Simulation summary

rhombohedral Ag3AuSe2 (No. 155), -2% uniaxial strain parallel to [11-20] by PET-MAD-S 1.6 (machine-learned potential) -> lowest Γ-point phonon frequency excluding acoustic modes (imaginary reported as negative) 49.86 cm^-1
cubic Co2ZnZr (No. 225) by DFT (PBEsol) -> formation energy per atom -0.30 eV per atom
tetragonal In2MgN4Zr (No. 121) by PBE0 -> V/N 14.8 Å^3/atom
CsAuMnTe2 (Cmme), on the lattice of CsAuHgTe2 by r2SCAN meta-GGA -> net magnetic moment μ 1.00 μB per atom
monoclinic Li2N9Na (No. 12) by optPBE-vdW -> m_e* 1.45 mₑ
cubic GaOY3 (No. 221) by BEEF-vdW -> density of states within about 0.2 eV of the Fermi energy 0.596 states/eV per atom, shear modulus (VRH average) 47.36 GPa, E_VRH 119.6 GPa, elastic stiffness coefficient c11 154.9 GPa, elastic stiffness coefficient c12 48.66 GPa, elastic stiffness coefficient c44 43.87 GPa
orthorhombic Al3AsGaSb3 (No. 25) by r2SCAN meta-GGA -> hole conductivity effective mass (directional harmonic mean) 0.178 mₑ, ω_max(Γ) of the simulation cell 347.3 cm^-1, Ga4AsSb3–Al4AsSb3 mixing energy (Pmm2 endmembers as reference) 11.67 meV per atom
MnCoNiIn (F-43m) by HSE06 hybrid DFT -> density of states within about 0.2 eV of the Fermi energy 0.392 states/eV per atom, spin polarization near the Fermi level -29.36 %, shear modulus (VRH average) 64.81 GPa, E_VRH 162.2 GPa, elastic stiffness coefficient c11 158.8 GPa, elastic stiffness coefficient c12 83.93 GPa
tetragonal MgO6Ta2 (No. 136), (001) biaxial strain, ε = -1.5% by DFT (PBEsol) -> E_strain 5.537 meV per atom, mean in-plane stress σ_∥ (positive = tensile) -5.270 GPa
monoclinic BaBi2CaMg4Sb2 (No. 8) by mTASK -> hole conductivity effective mass (directional harmonic mean) 0.278 mₑ
rhombohedral Mg2S3SeZn2 (No. 160), lattice fixed to that of Cd2Zn2S3Se by DFT (PBEsol) -> calculated lowest direct bandgap 1.593 eV
LaYMo2N6 (Pm) by r2SCAN meta-GGA -> m_e* 0.92 mₑ
monoclinic GeLi2S2Se2Zn (No. 5) by r2SCAN meta-GGA (remark: without LO-TO splitting) -> top zone-centre optical mode 393 cm^-1
BaFeZnF6 (P312) by HSE06 hybrid DFT (remark: without LO-TO splitting) -> top zone-centre optical mode 420 cm^-1
cubic ordered Ba0.5Sr0.25Ca0.25 (No. 216) by MACE-MPA-0 (machine-learned potential) -> lowest Γ-point phonon frequency excluding acoustic modes (imaginary reported as negative) 64.44 cm^-1
monoclinic Hg2MgS5SeZn3 (No. 8) by DFT (PBEsol) -> aggregate compressional wave velocity V_P 4.188 km s⁻¹, polycrystalline transverse sound velocity 2.028 km s⁻¹, θ_D^el 241.8 K